Calculated properties

[r2SCAN+rVV10//rev-vdW-DF2] reaction NiCp2(g) + 3 SiH2Cl2(g) → NiSi(s) + 2 SiCl2(g) + 5 C2H2(g) + 2 H2(g) + 2 HCl(g) (remark: this method missed its lab check, putting depositions too far uphill): electronic reaction energy = 14.50 eV, reaction free energy with each gas at 1 bar (200 °C) = 8.82 eV, reaction free energy with each gas at 1 bar (300 °C) = 7.76 eV, reaction free energy with each gas at 1 bar (400 °C) = 6.70 eV
[optB88-vdW//rev-vdW-DF2] reaction Mo(acac)3(g) + 9 HCOOH(g) → Mo(s) + 24 CO(g) + 39/2 H2(g), acac: acetylacetonate (remark: this method missed its lab check, putting depositions too far uphill): electronic reaction energy = 31.16 eV, reaction free energy with each gas at 1 bar (200 °C) = 3.53 eV, reaction free energy with each gas at 1 bar (300 °C) = -1.14 eV, reaction free energy with each gas at 1 bar (400 °C) = -5.82 eV
[r2SCAN+rVV10//rev-vdW-DF2] reaction Rh(acac)(cod)(g) + 3/2 CH3CH(CH3)OH(g) → Rh(s) + 3/2 CH3C(CH3)O(g) + CH2CO(g) + 5 C2H4(g) + CO(g), acac: acetylacetonate, cod: 1,5-cyclooctadiene (remark: this method missed its lab check, putting depositions too far uphill): electronic reaction energy = 6.57 eV, reaction free energy with each gas at 1 bar (200 °C) = 0.82 eV, reaction free energy with each gas at 1 bar (300 °C) = -0.24 eV, reaction free energy with each gas at 1 bar (400 °C) = -1.29 eV
[RPBE//rev-vdW-DF2] reaction 2 RuCp2(g) + 3 SiHCl3(g) + 13 H2(g) → Ru2Si3(s) + 10 C2H4(g) + 9 HCl(g) (remark: this method missed its lab check, putting depositions too far uphill): electronic reaction energy = 1.70 eV, reaction free energy with each gas at 1 bar (200 °C) = 0.56 eV, reaction free energy with each gas at 1 bar (300 °C) = 0.04 eV, reaction free energy with each gas at 1 bar (400 °C) = -0.44 eV